{"compound": "amorphous InGaZnO4", "system": "O atom (bonded to 2 In, 1 Ga and 1 Zn; 3.33 Å from the defect) at interstitial H (charge -1; as H on metal; nearest metals Zn at 1.6 Å, Zn at 1.8 Å, In at 2.7 Å, In at 2.7 Å and Zn at 3.2 Å)", "method": "HSE06 on r2SCAN geometries", "remark": "such values missed their lab check; a learned potential made the glass; usually not the lowest form at this charge; includes a lasting rearrangement of the glass", "electric quadrupole coupling constant C_Q of the O-17 nucleus [MHz]": 2.09}
{"compound": "non-crystalline Si3N4 with 4.3 surface NH2 and 4.3 surface NH per square nanometer", "system": "reaction Mo(CO)6 → MoC6O6(NH2)* (in which the surface's Si-N bond parts, with what it took from the surface in brackets) at a full inhibitor layer of pivalic acid (bound by tBuCOOH + NH2* → C5H9O2* + NH3; 3.4 per nm²), 1.16 nm² surface unit cell, gas-phase pressure of 10 Pa", "method": "transition-state theory on ωB97M-V//r2SCAN+rVV10", "remark": "not checked against measurements; from a constrained structure, not a true saddle; its edge-sharing tetrahedra may be unusually reactive; one patch of a glass that a learned potential made; the final products' energy is unknown; the slab has a lower form; with estimated vibrations", "log10 of the net turnover frequency in s⁻¹ at 150 °C, neglecting competing reactions": -56.6, "log10 of the net turnover frequency in s⁻¹ at 250 °C, neglecting competing reactions": -45.9, "log10 of the net turnover frequency in s⁻¹ at 350 °C, neglecting competing reactions": -38.6}
{"compound": "tantalum solute at the Σ3[1-10](112) symmetrical tilt grain boundary in body-centered cubic molybdenum", "system": "segregation site: most open Mo, boundary area per solute atom = 0.73 nm²", "method": "DFT (r2SCAN)", "remark": "this method missed its lab check", "dopant or impurity segregation energy, bulk Mo substitutional site as zero (negative if trapped) [eV]": 0.03}
{"compound": "α-cristobalite SiO2(101) with 4.9 single silanols per nm²", "system": "band of the scissor of CH2 bonded to C and Si (one mode per cell) at the reacting site after the step O-H* + Si(nPr)Cl3 → O-Si(nPr)Cl2* + HCl, 1.6 nm² cell", "method": "r2SCAN+rVV10", "remark": "such values missed their lab check in r2SCAN+rVV10; the product may have lower forms", "harmonic frequency [cm⁻¹]": 1423, "ν̃_harm with H replaced by ²H [cm⁻¹]": 1052}